First-principles data

the reaction IrCp(CO)2* → Ir(CO)2* + (Cp)* on Ir(211) precovered with 5.5 H per nm², 1.82 nm² cell by rev-vdW-DF2 (remark: this method missed its lab check on clean surfaces' barriers; the saddle is mainly another motion than the bond's breaking; the clean surface's value is doubtful) => energy of the transition state less that on the clean surface, both relative to the gas 1.50 eV
the reaction CH3CH2OH* → CH3CH2O* + H* on Rh(111) precovered with 1.9 (Cp) per nm², 1.57 nm² cell by RPBE//rev-vdW-DF2 (remark: it binds differently on the clean surface; the clean surface's cell may differ in width) => energy of the transition state less that on the clean surface, both relative to the gas 0.08 eV
adsorbed Ru(acac)2(CO)$_{2}$ → adsorbed Ru(acac)(CO)$_{2}$ + adsorbed acac on Ru(0001) pre-covered by O at 7.5 nm⁻², 1.59 nm² cell, acac: acetylacetonate by RPBE//rev-vdW-DF2 (remark: only an estimate, as no saddle converged; the clean surface's value is doubtful) => energy of the transition state less that on the clean surface, both relative to the gas 1.16 eV
dissociation H$_{2}$O* → OH* + H* on the Mo(110) surface precovered with 1.1 toluene molecules per nm², 1.75 nm² cell by RPBE//rev-vdW-DF2 (remark: the clean surface's cell may differ in width) => energy of the transition state less that on the clean surface, both relative to the gas 0.11 eV
the reaction Mo(C6H6)2* → Mo(C6H6)* + C6H6* on Si-terminated tetragonal MoSi2(112) precovered with 3.6 N(CH3)2 per nm², 1.65 nm² cell by RPBE//rev-vdW-DF2 (remark: the barrier may be too high, as the path starts above the reactants' lowest state; the clean surface's value is doubtful; only an estimate, as no saddle converged; it binds differently on the clean surface) => energy of the transition state less that on the clean surface, both relative to the gas 2.39 eV
reaction SiI* + H* → HI* + Si* on Si-terminated TaSi2(10-12) precovered with 7.9 Si per nm², 1.53 nm² cell by r2SCAN+rVV10//rev-vdW-DF2 (remark: the same calculation in rev-vdW-DF2 missed its lab check on clean surfaces' barriers; the clean surface's value is doubtful) => energy of the transition state less that on the clean surface, both relative to the gas -0.13 eV
the reaction C2H2* → CHC* + H* on Ni-terminated δ-Ni2Si(100) (axes b < a < c) precovered with 19.1 Si per nm², 1.05 nm² cell by rev-vdW-DF2 (remark: this method missed its lab check on clean surfaces' barriers; the surface itself rearranges; only an estimate, as no saddle converged) => energy of the transition state less that on the clean surface, both relative to the gas -0.14 eV
reaction H2* + Cl* → HCl* + H* on Al-terminated Al3Ta(110) precovered with 8.6 Cl per nm², 1.4 nm² cell by rev-vdW-DF2 (remark: this method missed its lab check on clean surfaces' barriers; the layer has a lower arrangement that the search missed; the surface itself rearranges; may include a further rebuilding of the surface) => energy of the transition state less that on the clean surface, both relative to the gas 1.00 eV